Calculated properties

compound	system	theory	remark	result
diamond (C)	Al_C center, net charge -1 e	PBEsol (partly with r2SCAN force constants) + T-matrix	not checked against measurements	lowest frequency of resonant phonon scattering, identified from phase shifts, sharp or broad 12 THz
three-pulse thermal ALD process for CoSi2 with Co2(CO)8 first, SiHCl3 second and H2 third on Co- and Si-co-terminated CoSi2(110)	doses: 10 Pa for 2 s then 100 Pa for 10 s then 100 Pa for 10 s, with 5 s purges	a mean-field microkinetic model on r2SCAN+rVV10//rev-vdW-DF2 (worse than guessing on published processes)	this model missed its lab check; growth from the precursor alone may be false; the model has no sink for the precursor's carbon, so any that stays limits growth; unlimited, CVD-like growth from an endless supply of gas, off the film's composition	net Co loading per cycle at T = 200 °C 0.82 atoms/nm²; net Si loading per cycle at T = 200 °C 0.071 atoms/nm²
the reaction acac* + H2O2* → Hacac* + OOH* on Pt(111)	Hacac: acetylacetone (enol), acac: acetylacetonate	harmonic transition-state theory on rev-vdW-DF2	this method missed its lab check on barriers; a lower minimum lies just before the saddle	log10(kf/s⁻¹) at 200 °C, per site at unit coverages 13.0; log10(kf/s⁻¹) at 300 °C, per site at unit coverages 12.9; log10(kf/s⁻¹) at 400 °C, per site at unit coverages 12.7
second intermediate in the aqueous cleavage of the Si-Si bond of SiF-Si at a corner of a ten-atom cage cut from silicon and capped with H, as on a (111) face (a cluster model of silicon) by water (helped by NH3)	3 further explicit waters, etchant at 1 mol/L, associative path; at this point: with the bond broken and a new group on the center	ωB97M-V/SMD//B3LYP-D4	-	bond order (Wiberg) of the Si–Si linkage to the departing fragment 0.34; intrinsic atomic orbital (IAO) charge on the Si center 1.00 e; intrinsic atomic orbital (IAO) charge of the departing silicon -0.19 e; Si-O Wiberg bond order (new bond) 0.73